{"formula": "FeNi5", "sg": "P4/mmm", "xc": "EAM (force field)", "shear modulus (VRH average) [GPa]": 109.4, "Hill-averaged Young's modulus [GPa]": 281.2, "stiffness matrix element C11 [GPa]": 376.0, "stiffness matrix element C12 [GPa]": 79.46, "stiffness matrix element C13 [GPa]": 189.4, "stiffness matrix element C33 [GPa]": 300.8}
{"formula": "MoRu₁₂", "sg": "Im3̄, cubic", "xc": "GFN1-xTB (tight binding)", "V/N [Å³/atom]": 15.4}